Computed values

With PBEsol, we obtain for lithium oxide (LiO) [P-6m2] a D$_{calc}$ of 2.323 g/cm³, a mean nearest-neighbour (NN) spacing of 1.789 Å, a unit-cell parameter a of 3.108 Å, a c-axis lattice parameter of 3.921 Å and a minimum Li–neighbor distance d$_{min}$ of 1.950 Å. As measured, LiO (hexagonal, P63/mmc) has a density of 2.31 g/cm³ (298 K).
With r2SCAN+D3(BJ), we obtain for NaBeAs [P4/nmm] a calculated electronic band gap of 1.79 eV.
With PBEsol+D3(BJ), we obtain for Ca$_6$Ge$_2$O [Fm-3m] a calculated electronic band gap of 0.26 eV.
With r2SCAN, we obtain for intermetallic AuLi [I4$_1$/amd] a lowest zone-centre optic mode frequency (negative when imaginary) of 80.27 1/cm.